DFT results

Ag(CH2N5)2⁻ (aq), linear, singlet, ligand bound by 2 ring N; ligand, in any protonation state: 5-aminotetrazolate | ωB97M-V/SMD//B3LYP-D4 with no outer waters | Wiberg bond order from Ag to the ligand's ring N: 0.30